Computed values

FeCl3 (P312) by r2SCAN+U+rVV10 -> bulk modulus divided by modulus of rigidity 1.77, longitudinal acoustic velocity 3.45 km s⁻¹, transverse sound velocity 1.96 km s⁻¹, average acoustic velocity 2.18 km s⁻¹, Debye temperature 228 K, minimum phonon thermal conductivity 0.51 W m-1 K-1 [measured: FeCl3 (R-3): Debye temperature 360 K (calorimetric, specific heat)]
AgBi6O4(PO4)4 (P-1) by r2SCAN -> bulk modulus divided by modulus of rigidity 1.89, longitudinal acoustic velocity 4.04 km s⁻¹, transverse sound velocity 2.25 km s⁻¹, average acoustic velocity 2.50 km s⁻¹, Debye temperature 313 K, minimum phonon thermal conductivity 0.84 W m-1 K-1
Gd3InO6 (R-3) by r2SCAN -> bulk modulus divided by modulus of rigidity 2.66, longitudinal acoustic velocity 5.41 km s⁻¹, transverse sound velocity 2.71 km s⁻¹, average acoustic velocity 3.04 km s⁻¹, Debye temperature 366 K, minimum phonon thermal conductivity 0.99 W m-1 K-1
KI2 (C2/m) by r2SCAN+rVV10 -> bulk modulus divided by modulus of rigidity 2.23, longitudinal acoustic velocity 2.21 km s⁻¹, transverse sound velocity 1.17 km s⁻¹, average acoustic velocity 1.31 km s⁻¹, Debye temperature 109 K, minimum phonon thermal conductivity 0.20 W m-1 K-1
Gd3CuO6 (P-1) by r2SCAN -> bulk modulus divided by modulus of rigidity 2.33, longitudinal acoustic velocity 5.26 km s⁻¹, transverse sound velocity 2.74 km s⁻¹, average acoustic velocity 3.07 km s⁻¹, Debye temperature 385 K, minimum phonon thermal conductivity 1.1 W m-1 K-1
CuAu4Al2 (R-3m) by r2SCAN (remark: metallic, and in good metals electrons carry most of the heat) -> bulk modulus divided by modulus of rigidity 4.29, longitudinal acoustic velocity 3.64 km s⁻¹, transverse sound velocity 1.53 km s⁻¹, average acoustic velocity 1.74 km s⁻¹, Debye temperature 203 K, minimum phonon thermal conductivity 0.58 W m-1 K-1
La5Zn3 (P4/mmm) by r2SCAN (remark: metallic, and in good metals electrons carry most of the heat) -> bulk modulus divided by modulus of rigidity 1.57, longitudinal acoustic velocity 3.31 km s⁻¹, transverse sound velocity 1.94 km s⁻¹, average acoustic velocity 2.15 km s⁻¹, Debye temperature 208 K, minimum phonon thermal conductivity 0.42 W m-1 K-1
SrCaAuAs (F-43m) by r2SCAN+rVV10 -> bulk modulus divided by modulus of rigidity 1.82, longitudinal acoustic velocity 3.74 km s⁻¹, transverse sound velocity 2.10 km s⁻¹, average acoustic velocity 2.34 km s⁻¹, Debye temperature 238 K, minimum phonon thermal conductivity 0.51 W m-1 K-1
Rh5Al6 (Immm) by r2SCAN (remark: metallic, and in good metals electrons carry most of the heat) -> bulk modulus divided by modulus of rigidity 1.87, longitudinal acoustic velocity 6.61 km s⁻¹, transverse sound velocity 3.69 km s⁻¹, average acoustic velocity 4.11 km s⁻¹, Debye temperature 507 K, minimum phonon thermal conductivity 1.3 W m-1 K-1
MgCrV(PO4)2F2 (P-1) by r2SCAN+U -> bulk modulus divided by modulus of rigidity 1.70, longitudinal acoustic velocity 7.42 km s⁻¹, transverse sound velocity 4.26 km s⁻¹, average acoustic velocity 4.73 km s⁻¹, Debye temperature 622 K, minimum phonon thermal conductivity 1.7 W m-1 K-1
MgIr2Zn3Si2 (P3m1) by r2SCAN (remark: metallic, and in good metals electrons carry most of the heat) -> bulk modulus divided by modulus of rigidity 2.05, longitudinal acoustic velocity 5.24 km s⁻¹, transverse sound velocity 2.85 km s⁻¹, average acoustic velocity 3.18 km s⁻¹, Debye temperature 383 K, minimum phonon thermal conductivity 1.0 W m-1 K-1
RhZnGa2 (Cmcm) by r2SCAN (remark: metallic, and in good metals electrons carry most of the heat) -> bulk modulus divided by modulus of rigidity 2.79, longitudinal acoustic velocity 4.50 km s⁻¹, transverse sound velocity 2.22 km s⁻¹, average acoustic velocity 2.49 km s⁻¹, Debye temperature 300 K, minimum phonon thermal conductivity 0.82 W m-1 K-1
SrCuCrTe3 (Cmcm) by r2SCAN+rVV10 (remark: metallic, and in good metals electrons carry most of the heat) -> bulk modulus divided by modulus of rigidity 2.00, longitudinal acoustic velocity 3.56 km s⁻¹, transverse sound velocity 1.95 km s⁻¹, average acoustic velocity 2.17 km s⁻¹, Debye temperature 219 K, minimum phonon thermal conductivity 0.48 W m-1 K-1
Bi2Ge3O9 (P63/m) by r2SCAN -> bulk modulus divided by modulus of rigidity 1.43, longitudinal acoustic velocity 3.96 km s⁻¹, transverse sound velocity 2.38 km s⁻¹, average acoustic velocity 2.63 km s⁻¹, Debye temperature 318 K, minimum phonon thermal conductivity 0.80 W m-1 K-1
NbRh6Sn (P4/mmm) by r2SCAN (remark: metallic, and in good metals electrons carry most of the heat) -> bulk modulus divided by modulus of rigidity 1.99, longitudinal acoustic velocity 5.91 km s⁻¹, transverse sound velocity 3.25 km s⁻¹, average acoustic velocity 3.62 km s⁻¹, Debye temperature 439 K, minimum phonon thermal conductivity 1.1 W m-1 K-1
Zr3Bi2Sb (Cmcm) by r2SCAN+rVV10 (remark: metallic, and in good metals electrons carry most of the heat) -> bulk modulus divided by modulus of rigidity 1.64, longitudinal acoustic velocity 4.38 km s⁻¹, transverse sound velocity 2.54 km s⁻¹, average acoustic velocity 2.82 km s⁻¹, Debye temperature 289 K, minimum phonon thermal conductivity 0.62 W m-1 K-1
Ba2Ru2Ga5 (P4/mmm) by r2SCAN (remark: metallic, and in good metals electrons carry most of the heat) -> bulk modulus divided by modulus of rigidity 2.34, longitudinal acoustic velocity 3.89 km s⁻¹, transverse sound velocity 2.03 km s⁻¹, average acoustic velocity 2.27 km s⁻¹, Debye temperature 228 K, minimum phonon thermal conductivity 0.50 W m-1 K-1
Ca8Pt2Cu (Cm) by r2SCAN (remark: metallic, and in good metals electrons carry most of the heat) -> bulk modulus divided by modulus of rigidity 3.61, longitudinal acoustic velocity 3.25 km s⁻¹, transverse sound velocity 1.46 km s⁻¹, average acoustic velocity 1.65 km s⁻¹, Debye temperature 157 K, minimum phonon thermal conductivity 0.35 W m-1 K-1
Ga2Te2S (Imm2) by r2SCAN+rVV10 -> bulk modulus divided by modulus of rigidity 1.51, longitudinal acoustic velocity 3.39 km s⁻¹, transverse sound velocity 2.01 km s⁻¹, average acoustic velocity 2.23 km s⁻¹, Debye temperature 218 K, minimum phonon thermal conductivity 0.44 W m-1 K-1
Ba12Au6Sb (Im-3) by r2SCAN (remark: metallic, and in good metals electrons carry most of the heat) -> bulk modulus divided by modulus of rigidity 2.60, longitudinal acoustic velocity 2.06 km s⁻¹, transverse sound velocity 1.04 km s⁻¹, average acoustic velocity 1.16 km s⁻¹, Debye temperature 101 K, minimum phonon thermal conductivity 0.19 W m-1 K-1
Ba4CaTe5 (R-3m) by r2SCAN+rVV10 -> bulk modulus divided by modulus of rigidity 1.74, longitudinal acoustic velocity 3.46 km s⁻¹, transverse sound velocity 1.97 km s⁻¹, average acoustic velocity 2.19 km s⁻¹, Debye temperature 190 K, minimum phonon thermal conductivity 0.35 W m-1 K-1
TiSnBi (Fddd) by r2SCAN (remark: metallic, and in good metals electrons carry most of the heat) -> bulk modulus divided by modulus of rigidity 1.86, longitudinal acoustic velocity 3.97 km s⁻¹, transverse sound velocity 2.22 km s⁻¹, average acoustic velocity 2.47 km s⁻¹, Debye temperature 258 K, minimum phonon thermal conductivity 0.58 W m-1 K-1
orthorhombic perovskite CuSeO3 by r2SCAN -> bulk modulus divided by modulus of rigidity 1.42, longitudinal acoustic velocity 4.51 km s⁻¹, transverse sound velocity 2.72 km s⁻¹, average acoustic velocity 3.00 km s⁻¹, Debye temperature 393 K, minimum phonon thermal conductivity 1.1 W m-1 K-1
AlPSe4 (I222) by r2SCAN+rVV10 -> bulk modulus divided by modulus of rigidity 2.14, longitudinal acoustic velocity 2.58 km s⁻¹, transverse sound velocity 1.39 km s⁻¹, average acoustic velocity 1.55 km s⁻¹, Debye temperature 152 K, minimum phonon thermal conductivity 0.32 W m-1 K-1
Sc3NiPd2Al3 (P-62m) by r2SCAN (remark: metallic, and in good metals electrons carry most of the heat) -> bulk modulus divided by modulus of rigidity 3.73, longitudinal acoustic velocity 5.47 km s⁻¹, transverse sound velocity 2.43 km s⁻¹, average acoustic velocity 2.74 km s⁻¹, Debye temperature 318 K, minimum phonon thermal conductivity 0.87 W m-1 K-1
C16H20Cl2CuN4O10 (P-1) by r2SCAN+rVV10 -> bulk modulus divided by modulus of rigidity 1.94, longitudinal acoustic velocity 3.95 km s⁻¹, transverse sound velocity 2.18 km s⁻¹, average acoustic velocity 2.43 km s⁻¹, Debye temperature 344 K, minimum phonon thermal conductivity 1.0 W m-1 K-1
GeSb (C2/m) by r2SCAN+rVV10 -> bulk modulus divided by modulus of rigidity 1.39, longitudinal acoustic velocity 3.28 km s⁻¹, transverse sound velocity 1.99 km s⁻¹, average acoustic velocity 2.20 km s⁻¹, Debye temperature 215 K, minimum phonon thermal conductivity 0.44 W m-1 K-1
post-spinel NaRu2O4 by r2SCAN (remark: metallic, and in good metals electrons carry most of the heat) -> bulk modulus divided by modulus of rigidity 2.47, longitudinal acoustic velocity 6.44 km s⁻¹, transverse sound velocity 3.30 km s⁻¹, average acoustic velocity 3.70 km s⁻¹, Debye temperature 501 K, minimum phonon thermal conductivity 1.5 W m-1 K-1
ScNbZn6 (P4/mmm) by r2SCAN (remark: metallic, and in good metals electrons carry most of the heat) -> bulk modulus divided by modulus of rigidity 1.87, longitudinal acoustic velocity 5.06 km s⁻¹, transverse sound velocity 2.83 km s⁻¹, average acoustic velocity 3.15 km s⁻¹, Debye temperature 375 K, minimum phonon thermal conductivity 0.96 W m-1 K-1
TaNb14Fe (P4/mmm) by r2SCAN (remark: metallic, and in good metals electrons carry most of the heat) -> bulk modulus divided by modulus of rigidity 5.62, longitudinal acoustic velocity 4.85 km s⁻¹, transverse sound velocity 1.84 km s⁻¹, average acoustic velocity 2.09 km s⁻¹, Debye temperature 239 K, minimum phonon thermal conductivity 0.70 W m-1 K-1
MgSbAsO6 (P-31c) by r2SCAN -> bulk modulus divided by modulus of rigidity 1.74, longitudinal acoustic velocity 6.73 km s⁻¹, transverse sound velocity 3.84 km s⁻¹, average acoustic velocity 4.26 km s⁻¹, Debye temperature 575 K, minimum phonon thermal conductivity 1.6 W m-1 K-1
Ba5Mo2O10 (Cc) by r2SCAN+U -> bulk modulus divided by modulus of rigidity 2.58, longitudinal acoustic velocity 4.40 km s⁻¹, transverse sound velocity 2.23 km s⁻¹, average acoustic velocity 2.49 km s⁻¹, Debye temperature 290 K, minimum phonon thermal conductivity 0.75 W m-1 K-1